According to r2SCAN, Al<sub>3</sub>Ga<sub>6</sub>Zn<sub>2</sub> (space group R-3m) has an ε<sub>2</sub>^inter(3 eV) of 7.2 and an ε<sub>2</sub>^inter(5 eV) of 1.3.
At the r2SCAN level, Ru<sub>2</sub>NbZr<sub>3</sub> (space group P4/mmm) shows an ε<sub>2</sub>^inter(3 eV) of 19 and an ε<sub>2</sub>^inter(5 eV) of 14.